Q: What does DFT-PBEsol give for the Mo(W)^0 defect (site 2 of 4) in monoclinic ordered W0.8Mo0.2S1.4Se0.6 [Cm, no. 8] (vs. pure elements, 30 atoms/cell) (remark: doubtful: it includes the strain energy of another functional's geometry)?
A: The formation energy is -0.23 eV.

Task: estimate the vdW-DF-cx result for monoclinic Fe8MnPt3 [P2/m, no. 10] (remark: not the ground state).
Answer: DOS within ~0.4 eV of EF 1.277 states/eV per atom, DOS spin polarization near EF -20.46 % and maximum site-projected spin moment 3.041 Bohr magnetons

Task: estimate the DFT-r2SCAN result for a neutral Sn interstitial in AgSnBi [F-43m] (24-atom cell).
Answer: largest atomic shift in the host crystal 0.147 angstrom

Task: estimate the DFT-HSE06 result for Hf substituting for Sc (5-fold site) in Sc2Zn2O5 [R3m] (1 in 8) (remark: doubtful: it includes the strain energy of another functional's geometry).
Answer: substitutional energy 1.70 eV